Within r²SCAN+rVV10, a 2-atom Ti cluster on bare TiN(111), ending in Ti (lowest form found, unreacted with the surface) (remark: this method missed its lab check; the program warned about an electronic state; the slab's magnetism may be an artefact) is found to have a binding energy per atom against isolated adatoms (positive if bound) of -0.08 eV, an energy to detach one atom as an isolated adatom of -0.16 eV, an energy per atom relative to the bulk metal of 0.54 eV and a binding energy per atom against free atoms (positive if bound) of 4.34 eV.

The reaction C2F3O2* + H2 → CF3COOH + H* at a full inhibitor layer of CF3COOH (bound by CF3COOH + OH* → C2O2F3* + H2O; 0.7 per nm²) on methylated amorphous SiO2 (a model of SiOCH), with 2.8 Si-CH3 and 1.4 OH per nm² (1.45 nm² cell) was studied in HSE06-D3(BJ)//r²SCAN+rVV10 (remark: r2SCAN+rVV10 missed its lab check on layers' densities and losses; one patch of a glass that a learned potential made; the slab may have a lower form), where its activation barrier (from the adsorbed state) equals 1.85 eV, its transition-state energy (relative to the separated reactants) equals 1.74 eV, its reaction energy (from the separated reactants to the adsorbed products) equals 0.62 eV, its reaction energy (from the separated reactants to the separated products) equals 0.96 eV and its desorption energy of the gaseous product equals 0.34 eV.